TiHf₃As₄ (112̄0) surface [P3m1, #156], film 9.3 angstroms in thickness
functional: DFT (PBEsol)
mean distance to the closest neighbouring atom: 2.546 angstrom
slab thickness d between the centres of the outermost atoms: 7.972 angstrom
minimum nearest-neighbour distance: 2.414 angstrom

SnIn (001) surface [Pmmn, #59], film 13.4 angstroms in thickness
functional: r2SCAN meta-GGA
surface energy σ: 0.25 J/m^2

wolframite-type NbScO₄, Sn(Nb) center, sublattice concentration 1/8
functional: HLE17
total spin magnetic moment of the cell: 1 μ_B
maximum site-projected spin moment: 0.291 μ_B

ZrTe, Se(Te) center in a sheet, sublattice concentration 1/18
functional: SevenNet-l3i5 (machine-learned potential)
substitution energy E_sub: -0.94 eV

Ga3AlSe4 [P3m1], In substituting for Al (site 2 of 2), 25% In
functional: HSE06+D3
unit-cell parameter a: 3.769 angstrom
average distance from the dopant site to its 4 nearest neighbors: 2.590 angstrom
per-atom volume change ΔV/V0: 0.907 %

PdPt₃Hf₂, (110) surface slab, ca. 7 Å thick, outermost palladium exchanged for gold
functional: HSE06 hybrid DFT
calculated bandgap energy: 0.00 eV

PtCo₂Ti [P4/mmm, #123], V(Pt)⁰ center, 32-atom supercell, elemental reference states
functional: DFT (PBEsol)
remark: doubtful: the cells may be in different spin or electronic states, so their differences needn't come from the stated change
E_f: 3.69 eV

VTi₂Ge₂ [P4/mbm, #127]
functional: vdW-DF2
DOS within ~0.2 eV of EF: 0.612 states/eV per atom